First-principles data

tetragonal HfZrSi$_{2}$O$_{8}$ [I$\bar{4}$m2] was studied in r2SCAN, where its u$_{rms}$ of Hf along c at 298 K equals 0.049 angstrom, its rms displacement of Hf perpendicular to c at 298 K equals 0.051 angstrom, its u$_{rms}$ of Zr along c at 298 K equals 0.049 angstrom, its rms displacement of Zr perpendicular to c at 298 K equals 0.052 angstrom, its u$_{rms}$ of Si along c at 298 K equals 0.046 angstrom and its rms displacement of Si perpendicular to c at 298 K equals 0.056 angstrom.
Within r2SCAN, rhombohedral NaCrSe$_{2}$ [R$\bar{3}$m] (T = 300 K) is found to have a lattice thermal conductivity of 7.1 W/mK, a lattice thermal conductivity κ$_{pure}$ of isotopically pure material of 7.4 W/mK, a κ$_{lat}$ (grain size 100 nm) of 5.7 W/mK, a thermal diffusivity due to phonons of 3.8 mm²/s, a ρc_v of 1.89 MJ/(m³ K) and a heat-capacity-weighted anharmonic linewidth (% of frequency) of 1.2.
tetragonal K$_{2}$Na$_{4}$Be$_{2}$O$_{5}$ [P4$_{2}$/mnm] was studied in HSE06, where its high-frequency dielectric constant equals 2.52, its index of refraction equals 1.59, its birefringence equals 0.000, its optical reflectivity at photon energies below E$_{g}$ equals 0.052 and its electronic polarizability α$_{e}$ equals 14.0 Å³ per formula unit.
N-type conduction in monoclinic In$_{2}$AlAsSe$_{3}$ [Cm] was studied in r2SCAN + SOC, where its Seebeck coefficient (1e+18 cm⁻³ doping, 300 K) equals -256 μV K⁻¹, its Seebeck coefficient (1e+19 cm⁻³ doping, 300 K) equals -96 μV K⁻¹ and its Seebeck coefficient (1e+20 cm⁻³ doping, 300 K) equals -30 μV K⁻¹.
Hg3Te2Cl2 [I213] was studied in r2SCAN+rVV10, where its Hg–Te nearest-neighbor distance equals 2.70 angstrom and its Hg–Cl nearest-neighbor distance equals 2.99 angstrom.
Within r2SCAN, La3MnAlS7 [P63] (at 600 K) is found to have a phonon thermal conductivity in the a direction inside one 100 nm grain of 0.77 W/mK, an intragranular κ$_{lat}$ along the b axis (grain size 100 nm) of 0.77 W/mK and an intragrain lattice thermal conductivity along c for a grain size of 100 nm of 1.0 W/mK.
Within r2SCAN+rVV10, tetragonal AgIn$_{5}$Te$_{8}$ [P$\bar{4}$2m] (T = 300 K) is found to have a median heat-carrier speed in the most thermally conductive direction of 0.91 km s⁻¹ and a median phonon lifetime (heat-carrying modes, κ$_{max}$ direction) of 22 ps.
tetragonal ZnTiN$_{2}$ [I$\bar{4}$2d] (T = 600 K) was studied in r2SCAN, where its phonon frequency below which 50% of the heat is carried equals 71 cm⁻¹ and its phonon frequency below which 90% of the heat is carried equals 147 cm⁻¹.